NiTi₂NbN₅ in Cmcm, No. 63
functional: r2SCAN
net magnetic moment: 0.00 μB per atom

Y₂Cr₂S₅ in Pca2₁, No. 29
functional: r²SCAN+rVV10
net magnetic moment: 0.00 μB per atom

Cd₃RhO₆ in Ia3̄, No. 206
functional: r2SCAN
net magnetic moment: 0.00 μB per atom

Bi₂AlO₅ in P4/mmm, No. 123
functional: r²SCAN+rVV10
net magnetic moment: 0.00 μB per atom